Computed values

Crystal & Space group & Case & Functional & ⁶⁹Ga nuclear quadrupole coupling eQV_zz/h [MHz] & Voronoi atomic spin population ρ [electrons] \\
\hline
alpha-GaN & - & Ca–Li defect pair (Ca_Ga–Li_i), charge +1, spin 1/2, about Cs symmetry, nucleus: Ga with 4 N at 1.92 to 1.96 Å, 1.96 Å from the atom with the most spin, mean of 2 alike & DD-PBE0 on HSE06 geometries & 23.4 & -0.008 \\
β-Ga2O3 & C2/m & Mg–Sn defect pair (Mg_Ga–Sn_Ga), charge +1, spin 1/2, on the Ga site with 6 O at a mean 2.00 Å and the Ga site with 6 O at a mean 2.00 Å, about C1 symmetry, nucleus: Ga with 4 O at 1.81 to 1.92 Å, 1.92 Å from the atom with the most spin & DD-PBE0 on HSE06 geometries & 34.9 & -0.005 \\